Calculations on Ag2HgGeTeSSe2 (space group P1) with r²SCAN yield a density of 6.227 g/cm³, a mean nearest-neighbour (NN) spacing of 2.441 angstrom, a lattice parameter a of 5.993 angstrom, a b of 5.995 angstrom, a lattice constant c of 7.295 angstrom and a mean interatomic distance between sulfur and its 4 nearest neighbouring atoms of 2.535 angstrom.